Q: What does r2SCAN meta-GGA give for IrPt(010) surface (space group No. 59) (7.7-Å-thick slab) (remark: doubtful: it includes the strain energy of another functional's geometry)?
A: The γ_surf is 2.6 J m⁻².

Q: What does DFT (PBE) give for the (110) face of titanium nitride (TiN) (10.5-Å-thick slab)?
A: The γ_surf is 2.7 J m⁻².

Q: What does DFT (PBEsol) give for RuNiSi₂(110) surface (space group No. 123) (6.2-Å-thick slab)?
A: The γ_surf is 1.3 J m⁻².

Q: What does DFT-LDA give for W₂Mo(010) surface (space group No. 69) (11.1-Å-thick slab) (remark: doubtful: it includes the strain energy of another functional's geometry)?
A: The γ_surf is 3.7 J m⁻².

Q: What does r2SCAN meta-GGA give for PdSeS(010) surface (space group No. 29) (11.7-Å-thick slab)?
A: The γ_surf is 0.6 J m⁻².

Task: estimate the PET-OMat-S (machine-learned potential) result for TaNbO₅(010) surface (space group No. 8) (9.6-Å-thick slab).
Answer: γ_surf 0.7 J m⁻²

Task: estimate the DFT (PBE) result for MgBe₃O₄(11-20) surface (space group No. 156) (7.2-Å-thick slab).
Answer: γ_surf 0.6 J m⁻²

Task: estimate the DFT-LDA result for the (110) surface of chalcopyrite CuInSe2 (space group I-42d) (6.2 Å film) (remark: doubtful: it includes the strain energy of another functional's geometry).
Answer: γ_surf 0.5 J m⁻²

Q: What does PET-MAD-S 1.6 (machine-learned potential) give for Sc₂In₂AlN₅(010) surface (space group No. 44) (6.9-Å-thick slab)?
A: The γ_surf is 1.1 J m⁻².

Q: What does DFT (PBEsol) give for the (11-20) face of silver tantalate (AgTaO₃) (space group No. 167) (11.0-Å-thick slab)?
A: The γ_surf is 0.9 J m⁻².

Task: estimate the DFT (PBE) result for the (001) surface of delta′-Ti2N (space group I41/amd) (8.8 Å film).
Answer: γ_surf 1.9 J m⁻²

Q: What does PET-OMAD-S (machine-learned potential) give for CdHgZn₃S₅(11-20) surface (space group No. 160) (5.9-Å-thick slab)?
A: The γ_surf is 0.4 J m⁻².

Task: estimate the DFT (PBEsol) result for the (10-10) surface of TiNbC2 (space group R-3m) (5.4 Å film).
Answer: γ_surf 4.0 J m⁻²

Task: estimate the r2SCAN meta-GGA result for tetragonal IrV(110) surface (7.7-Å-thick slab) (remark: doubtful: it includes the strain energy of another functional's geometry).
Answer: γ_surf 3.3 J m⁻²

Task: estimate the DFT (PBEsol) result for the (10-10) surface of AlVC2 (space group P63mc) (5.7 Å film).
Answer: γ_surf 1.7 J m⁻²

Task: estimate the PET-OMat-S (machine-learned potential) result for B1 cadmium sulphide(001) surface (8.1-Å-thick slab).
Answer: γ_surf 0.3 J m⁻²